We ran DFT (PBEsol) on TiOs3O8 [P2] and found that its ΔHf is -1.49 eV per atom.